## amorphous Al2O3 with 7.2 OH per nm², MoF6 adsorbed on a full inhibitor layer of ethanol (bound by EtOH + OH* → C2H5O* + H2O; 5.4 per nm²), 1.11 nm² cell
r2SCAN+rVV10 results
remark: not checked against measurements; one patch of a glass that a learned potential made; the adsorbed precursor has a lower state, perhaps behind a barrier; the slab has a lower form
molecular E$_{ads}$, negative for exothermic adsorption: -0.75 eV

## W (110), bare, H2O adsorbed on a full inhibitor layer of hexamethyldisilazane (bound by SiMe3(NHSiMe3) → Si2C6H18N* + ½ H2; 2.0 per nm²), A = 1.48 nm² per cell
r2SCAN+rVV10 results
remark: this method missed its lab check on layers' densities and losses; includes a rearrangement of the surface; some of the layer's molecules broke further as it was packed
molecular E$_{ads}$, negative for exothermic adsorption: -0.69 eV

## amorphous SiO2 with 4.1 OH per nm², 2,2,6,6-tetramethyl-3,5-heptanedione (enol) adsorbed, 1.45 nm² cell
optB88-vdW//r2SCAN+rVV10 results
remark: not checked against measurements; one patch of a glass that a learned potential made; the slab has a lower form
molecular E$_{ads}$, negative for exothermic adsorption: -1.53 eV

## amorphous HfO2 with 6.7 OH per nm², dicarbonyl(cyclopentadienyl)(ethyl)ruthenium adsorbed, 1.19 nm² cell
r2SCAN+rVV10 results
remark: not checked against measurements; one patch of a glass that a learned potential made
molecular E$_{ads}$, negative for exothermic adsorption: -1.05 eV

## a-Ta$_2$O$_5$ (4.7 OH/nm²), tetrakis(dimethylamido)hafnium adsorbed on a full inhibitor layer of butylphosphonic acid (bound by BuPO3H2 + OH* → PC4H10O3* + H2O; 4.7 per nm²), less one molecule per cell,, A = 1.27 nm² per cell
r2SCAN+rVV10 results
remark: not checked against measurements; one patch of a glass that a learned potential made; the reference layer relaxed to a lower form; the slab has a lower form
molecular E$_{ads}$, negative for exothermic adsorption: -0.90 eV

## Cu (111), bare, bis(cyclopentadienyl)ruthenium adsorbed on a full inhibitor layer of pyridine (bound by pyridine → C5H4N* + ½ H2; 4.7 per nm²), less one molecule per cell,, A = 1.48 nm² per cell
rev-vdW-DF2//r2SCAN+rVV10 results
remark: not checked against measurements
molecular E$_{ads}$, negative for exothermic adsorption: -0.53 eV

## TiN (100), bare, (diethylamino)trimethylsilane adsorbed, A = 1.16 nm² per cell
RPBE//r2SCAN+rVV10 results
remark: not checked against measurements
molecular E$_{ads}$, negative for exothermic adsorption: 0.88 eV

## a-TiO$_2$ (4.1 OH/nm²), butylphosphonic acid adsorbed, A = 1.46 nm² per cell
rev-vdW-DF2//r2SCAN+rVV10 results
remark: not checked against measurements; one patch of a glass that a learned potential made
molecular E$_{ads}$, negative for exothermic adsorption: -1.96 eV

## Ru(0001) precovered with one monolayer of H in threefold fcc hollows, MoCl5 adsorbed, A = 1.01 nm² per cell
RPBE//r2SCAN+rVV10 results
remark: not checked against measurements; crowded by its periodic images; the adsorbed molecule is an ion
molecular E$_{ads}$, negative for exothermic adsorption: 0.26 eV

## amorphous Si$_3$N$_4$, surface groups: 4.3 NH$_2$/nm² + 4.3 NH/nm², (1-ethyl-1,4-cyclohexadiene)(ethylbenzene)ruthenium adsorbed on a full inhibitor layer of acetylacetone (enol) (bound by Hacac + NH2* → C5H7O2* + NH3; 3.4 per nm²), A = 1.16 nm² per cell
rev-vdW-DF2//r2SCAN+rVV10 results
remark: not checked against measurements; crowded by its periodic images; one patch of a glass that a learned potential made; the slab has a lower form
molecular E$_{ads}$, negative for exothermic adsorption: -0.83 eV

## bare Si$_{0.5}$Ge$_{0.5}$(100) in the p(2×2) buckled-dimer reconstruction, AsH3 adsorbed, A = 1.22 nm² per cell
rev-vdW-DF2//r2SCAN+rVV10 results
remark: not checked against measurements; one random arrangement of the alloy
molecular E$_{ads}$, negative for exothermic adsorption: -0.77 eV

## Mo (110), bare, bis(acetylacetonato)dioxomolybdenum adsorbed on a full inhibitor layer of aniline (bound by aniline → C6H6N* + ½ H2; 2.6 per nm²), less one molecule per cell,, A = 1.54 nm² per cell
r2SCAN+rVV10 results
remark: not checked against measurements
molecular E$_{ads}$, negative for exothermic adsorption: -5.44 eV

## hydroxylated monoclinic ZrO2(-111), with 4.5 bridging OH per nm², HfCl4 adsorbed on a full inhibitor layer of ethanol (bound by EtOH + OH* → C2H5O* + H2O; 4.5 per nm²), less one molecule per cell,, 1.33 nm² cell
rev-vdW-DF2//r2SCAN+rVV10 results
remark: not checked against measurements; includes a rearrangement of the surface
molecular E$_{ads}$, negative for exothermic adsorption: -2.35 eV

## bare NiSi(010), in the setting Pnma, whose b is the shortest axis, MoCl5 adsorbed, 1.13 nm² cell
optB88-vdW//r2SCAN+rVV10 results
remark: not checked against measurements; the slab has a lower form
molecular E$_{ads}$, negative for exothermic adsorption: -3.85 eV

## amorphous Si$_2$N$_2$O slab bearing NH$_2$ (1.7 nm⁻²), OH (3.4 nm⁻²) and NH (3.4 nm⁻²), HfCl4 adsorbed on a full inhibitor layer of (dimethylamino)trimethylsilane (bound by SiMe3(NMe2) + H* → SiC3H9* + C2H7N; 2.5 per nm²), A = 1.18 nm² per cell
ωB97M-V//r2SCAN+rVV10 results
remark: not checked against measurements; one patch of a glass that a learned potential made; the slab has a lower form
molecular E$_{ads}$, negative for exothermic adsorption: -0.79 eV

## Pt (111), bare, tricarbonyl(trimethylenemethane)ruthenium adsorbed on a full inhibitor layer of (dimethylamino)trimethylsilane (bound by SiMe3(NMe2) → SiC5H14N* + ½ H2; 1.8 per nm²), less one molecule per cell,, A = 1.67 nm² per cell
r2SCAN+rVV10 results
remark: not checked against measurements
molecular E$_{ads}$, negative for exothermic adsorption: -4.08 eV